DFT results

At the transition-state theory on optB88-vdW//r2SCAN+rVV10 level, the reaction O-H* + AlMe2(OiPr) → O-AlMe2* + iPrOH (AlMe2(OiPr) = isopropoxodimethylaluminium) at a full inhibitor layer of bis(dimethylamino)dimethylsilane (bound by SiMe2(NMe2)2 + H* → SiC4H12N* + C2H7N; 1.8 per nm²), less one molecule per cell, on amorphous Al2O3 surface bearing 7.2 OH groups per nm² (supercell area 1.11 nm², p_gas = 10 Pa) (remark: not checked against measurements; one patch of a glass that a learned potential made; the slab has a lower form; with estimated vibrations) shows a log10[k(250 °C)/s⁻¹] for the adsorbed precursor state reacting of 6.4.
At the r²SCAN level, the (-103) twin boundary in monoclinic HfO2 (remark: not checked against measurements) shows an ideal brittle fracture energy of the perfect lattice on the GB planes of 4.68 J/m².
According to harmonic transition-state theory on r2SCAN+rVV10//rev-vdW-DF2, the reaction Ti(cyclo[CCHCHCHCH])* → Ti* + cyclo[CCHCHCHCH]* on Si-terminated TiSi(210) (axes b < c < a) (remark: the same calculation in rev-vdW-DF2 missed its lab check on barriers) has a log10(k_1/s⁻¹), forward step, T = 200 °C of -4.5, a log10(k_1/s⁻¹), forward step, T = 300 °C of -1.5, a log10(k_1/s⁻¹), forward step, T = 400 °C of 0.6 and a log10 of the reverse rate coefficient in s⁻¹ per surface site at 300 °C, for unit coverages of the reacting species of 9.6.
At the RPBE//rev-vdW-DF2 level, SiClI* → SiI* + Cl* on the Si-terminated Mo3Si(110) surface shows a forward barrier E_a,fwd, referenced to the adsorbed reactant of 0.53 eV.
According to r2SCAN+rVV10//rev-vdW-DF2, Al(CH3)/Ir(111) (simulation cell of 1.03 nm² in the surface plane) (remark: not checked against measurements) has a mean formation energy per adsorbate at 1.0 per nm², against Al(s), CH4(g) and H2(g) of -1.77 eV, a mean formation energy per adsorbate at 2.9 per nm², against Al(s), CH4(g) and H2(g) of -1.82 eV, a mean formation energy per adsorbate at 3.9 per nm², against Al(s), CH4(g) and H2(g) of -1.84 eV, a mean formation energy per adsorbate at 5.8 per nm², against Al(s), CH4(g) and H2(g) of -1.83 eV, a mean formation energy per adsorbate at 6.8 per nm², against Al(s), CH4(g) and H2(g) of -1.82 eV and a mean formation energy per adsorbate at 8.7 per nm², against Al(s), CH4(g) and H2(g) of -1.63 eV.
According to PBEsol + Boltzmann transport with a constant mean free path, PbAgLu [P-62m] (r2SCAN-optimized geometry) (remark: the same calculation in r2SCAN missed its lab check; so anisotropic that a polycrystal's value can lie far from the mean) has a low-field ordinary Hall constant at 295 K for a field applied along the a direction (positive if hole-like) of -18.2 ×10⁻¹⁰ m³/C, a normal Hall coefficient at 295 K in a weak magnetic field parallel to c (negative for n-type conduction) of 79.5 ×10⁻¹⁰ m³/C and an orientationally averaged weak-field ordinary Hall coefficient at 295 K of 14.4 ×10⁻¹⁰ m³/C.
According to r²SCAN, the L12 Al3Sc(111) / about 10 Å of melt-quenched TaN / L12 Al3Sc(111) junction (lowest-energy of 3 small cells, bottom to top, close-packed rows parallel, twin-related leads) (remark: this method missed its lab check; a learned potential made the glass; the film has reacted with the leads) has a W_sep (rigid) at the weakest rigid cut of 2.54 J/m², a work of separation after relaxation at the weakest rigid cleavage plane of 2.38 J/m², a rigid work of separation (between the lower Al3Sc and the TaN) of 3.98 J/m² and a rigid work of separation (between the TaN and the upper Al3Sc) of 5.67 J/m².
At the harmonic transition-state theory on RPBE//rev-vdW-DF2 level, the O-loss step HCHO* → CH2* + O* on the ScSi(010) slab (Sc/Si-terminated, bulk cell edges c < a < b) (remark: the program warned about an electronic state) shows a log10 of the reverse rate coefficient in s⁻¹ per surface site at 300 °C, for unit coverages of the reacting species of -2.8.